compound, space group, method, remark, formation energy [eV/atom], measured
Pb2Sn2S3Se, Pm, DFT (LDA), doubtful: it includes the strain energy of another functional's geometry, -0.56, -
PtNiTe2, R3m, r2SCAN+rVV10, doubtful: it includes the strain energy of another functional's geometry, -0.24, -
BaCaCd2Si2, Pmm2, SCAN, doubtful: it includes the strain energy of another functional's geometry, -0.33, -
GeHf2N4, I-42d, DFT-PBE, -, -0.95, -
cubic perovskite RbCaBr3, -, SevenNet-0 (machine-learned potential), -, -2.05, -
InGe2TaTe8, Cm, rev-vdW-DF2, -, -0.12, -
PbHgS2, R3m, rev-vdW-DF2, -, -0.32, -
ZrTiSi2, Cmmm, DFT-r2SCAN, doubtful: it includes the strain energy of another functional's geometry, -0.51, -
BaLa3Cr4O12, Pm, PBE+U, -, -3.02, -
1:2 ordered perovskite Ba3NiNb2O9, -, PBE+U, -, -3.05, -
Mg2AsBr, R-3m, DFT-PBE, -, -0.89, -
MnPd, P63/mmc, MACE-MPA-0 (machine-learned potential), not the ground state, -0.06, -
Hg2SeTe, R3m, DFT-PBE, doubtful, -0.17, -
SrHg2As2, P-3m1, DFT-r2SCAN, -, -0.51, -
AgNO3, R3c, DFT-PBE, -, -0.33, "AgNO3 (Pbca): formation enthalpy -124.39 kJ/mol, or -0.25784 eV/atom (298.15 K)"
A15 Nb3Ge, -, rSCAN, doubtful: it includes the strain energy of another functional's geometry, -0.30, -